First-principles data

Calculations on the reaction Hf(NEtMe)4 → Hf(NEtMe)3* + NEtMe* (Hf(NEtMe)4 = tetrakis(ethylmethylamido)hafnium) at a full inhibitor layer of butanal (bound by butanal → C4H7O* + ½ H2; 4.0 per nm²), less one molecule per cell, on bare W(110) (1.48 nm² cell, gas at 10 Pa) with transition-state theory on r²SCAN+rVV10 (remark: not checked against measurements; from a constrained structure, not a true saddle; with estimated vibrations) yield a log₁₀ of the Arrhenius prefactor for the surface reaction starting from the adsorbed state, in s⁻¹, at 250 °C of 9.6 and a base-10 logarithm of the unimolecular rate constant from the adsorbed state in s⁻¹ at 250 °C of -22.5.
With transition-state theory on r²SCAN+rVV10, we obtain for the reaction O-[C4H12NSi]* + Ru(dmpd)2 → O-Ru(dmpd)* + [C4H12NSi]dmpd (Ru(dmpd)2 = bis(2,4-dimethylpentadienyl)ruthenium) at a full inhibitor layer of bis(dimethylamino)dimethylsilane (bound by SiMe2(NMe2)2 + H* → SiC4H12N* + C2H7N; 2.1 per nm²) on amorphous SiO2 with 4.1 OH/nm² (1.45 nm² periodic slab, gas held at 10 Pa) (remark: not checked against measurements; a higher saddle may lie on the way; a spectator ligand has slipped on or left its metal; one patch of a glass that a learned potential made; the slab has a lower form; with estimated vibrations) a log₁₀ of the Arrhenius prefactor for the surface reaction starting from the adsorbed state, in s⁻¹, at 250 °C of 13.5 and a base-10 logarithm of the unimolecular rate constant from the adsorbed state in s⁻¹ at 250 °C of -31.2.
With transition-state theory on r²SCAN+rVV10, we obtain for the reaction [C6H6N]* + MoOF4 → F* + [C6H6N]MoOF3* at a full inhibitor layer of aniline (bound by aniline → C6H6N* + ½ H2; 4.5 per nm²) on clean TiN(100) surface (1.78 nm² periodic slab, gas held at 10 Pa) (remark: not checked against measurements; from a constrained structure, not a true saddle; the adsorbed precursor is ionized, so this holds only at about one per cell; the top may be a constrained point on the way into the layer; with estimated vibrations) a log₁₀ of the Arrhenius prefactor for the surface reaction starting from the adsorbed state, in s⁻¹, at 400 °C of 12.2 and a base-10 logarithm of the unimolecular rate constant from the adsorbed state in s⁻¹ at 400 °C of 1.2.
With transition-state theory on r²SCAN+rVV10, we obtain for the reaction Ru(EtCp)2 → Ru(EtCp)* + EtCp* (Ru(EtCp)2 = bis(ethylcyclopentadienyl)ruthenium) at a full inhibitor layer of butanethiol (bound by BuSH → C4H9S* + ½ H2; 5.9 per nm²), less one molecule per cell, on bare Mo(110) (1.54 nm² cell, gas at 10 Pa) (remark: not checked against measurements; from a constrained structure, not a true saddle; the inhibitors move aside, over an unknown barrier; the top may be a constrained point on the way into the layer; with estimated vibrations) a log₁₀ of the Arrhenius prefactor for the surface reaction starting from the adsorbed state, in s⁻¹, at 250 °C of 12.9 and a base-10 logarithm of the unimolecular rate constant from the adsorbed state in s⁻¹ at 250 °C of -16.2.
With transition-state theory on r²SCAN+rVV10, we obtain for the reaction [C2F3O2]* + MoO2Cl2 → Cl* + [C2F3O2]MoO2Cl* at a full inhibitor layer of CF3COOH (bound by CF3COOH + OH* → C2O2F3* + H2O; 3.6 per nm²) on amorphous Al2O3 with 7.2 OH per nm² (1.11 nm² cell, gas at 10 Pa) (remark: not checked against measurements; one patch of a glass that a learned potential made; the slab has a lower form; with estimated vibrations) a log₁₀ of the Arrhenius prefactor for the surface reaction starting from the adsorbed state, in s⁻¹, at 400 °C of 13.2 and a base-10 logarithm of the unimolecular rate constant from the adsorbed state in s⁻¹ at 400 °C of 1.9.
Calculations on the reaction Ru(chd)(CO)3 → Ru(chd)(CO)3* (between the inhibitors; Ru(chd)(CO)3 = tricarbonyl(1,3-cyclohexadiene)ruthenium) at a full inhibitor layer of butanal (bound by butanal → C4H7O* + ½ H2; 3.8 per nm²), less one molecule per cell, on bare ruthenium(0001) (1.57 nm² periodic slab, gas held at 10 Pa) with transition-state theory on r²SCAN+rVV10 (remark: not checked against measurements; from a constrained structure, not a true saddle; the inhibitors move aside, over an unknown barrier; the top may be a constrained point on the way into the layer; with estimated vibrations) yield a log₁₀ of the Arrhenius prefactor for the surface reaction starting from the adsorbed state, in s⁻¹, at 250 °C of 13.5 and a base-10 logarithm of the unimolecular rate constant from the adsorbed state in s⁻¹ at 250 °C of 8.1.
Calculations on the reaction [C11H19O2]* + HfCp(NMe2)3 → NMe2* + [C11H19O2]Hf(C5H5)(NMe2)2 (HfCp(NMe2)3 = (cyclopentadienyl)tris(dimethylamido)hafnium) at a full inhibitor layer of 2,2,6,6-tetramethyl-3,5-heptanedione (enol) (bound by Hthd + NH2* → C11H19O2* + NH3; 1.7 per nm²), less one molecule per cell, on a-Si3N4 slab terminated by NH2 (4.3 nm⁻²) and NH (4.3 nm⁻²) (1.16 nm² periodic slab, gas held at 10 Pa) with transition-state theory on r²SCAN+rVV10 (remark: not checked against measurements; from a constrained structure, not a true saddle; its edge-sharing tetrahedra may be unusually reactive; one patch of a glass that a learned potential made; the reference layer relaxed to a lower form; the slab has a lower form; with estimated vibrations) yield a log₁₀ of the Arrhenius prefactor for the surface reaction starting from the adsorbed state, in s⁻¹, at 250 °C of 10.4 and a base-10 logarithm of the unimolecular rate constant from the adsorbed state in s⁻¹ at 250 °C of -41.3.
With transition-state theory on r²SCAN+rVV10, we obtain for the reaction O-H* + HfCp(NMe2)3 → O-Hf(C5H5)(NMe2)2* + HNMe2 (HfCp(NMe2)3 = (cyclopentadienyl)tris(dimethylamido)hafnium) at a full inhibitor layer of pyrrole (bound by pyrrole + OH* → C4H4N* + H2O; 3.3 per nm²), less one molecule per cell, on amorphous HfO2 with 6.7 OH/nm² (1.19 nm² periodic slab, gas held at 10 Pa) (remark: not checked against measurements; an unconfirmed saddle; one patch of a glass that a learned potential made; with estimated vibrations) a log₁₀ of the Arrhenius prefactor for the surface reaction starting from the adsorbed state, in s⁻¹, at 250 °C of 10.4 and a base-10 logarithm of the unimolecular rate constant from the adsorbed state in s⁻¹ at 250 °C of -2.7.
Calculations on the reaction HfCp(NMe2)3 → Hf(C5H5)(NMe2)2* + NMe2* (HfCp(NMe2)3 = (cyclopentadienyl)tris(dimethylamido)hafnium) at a full inhibitor layer of HCOOH (bound by HCOOH → CHO2* + ½ H2; 6.7 per nm²) on bare copper(111) (1.48 nm² periodic slab, gas held at 10 Pa) with transition-state theory on r²SCAN+rVV10 (remark: not checked against measurements; a lower path may exist; a surface atom is drawn up, over an unknown barrier; from a constrained structure, not a true saddle; the inhibitors move aside, over an unknown barrier; with estimated vibrations) yield a log₁₀ of the Arrhenius prefactor for the surface reaction starting from the adsorbed state, in s⁻¹, at 250 °C of 9.8 and a base-10 logarithm of the unimolecular rate constant from the adsorbed state in s⁻¹ at 250 °C of -12.3.